Computed values

am-InGaZnO4, Ga atom (bonded to 4 O; 3.08 Å from the defect) at interstitial H (charge +1; as a hydroxyl; nearest metals Ga at 2.4 Å, Zn at 2.4 Å, Zn at 2.5 Å, Zn at 2.8 Å and Ga at 2.9 Å) by r2SCAN (remark: not checked against measurements; a learned potential made the glass; without the cell's charged background, about 0.2 eV higher per unit of positive charge; with the core hole its sign may differ) => initial-state chemical shift of the Ga 1s binding energy from its mean in the defect-free film -0.22 eV, initial-state Ga 1s core-level binding energy shift relative to the same atom in the defect-free structure -0.01 eV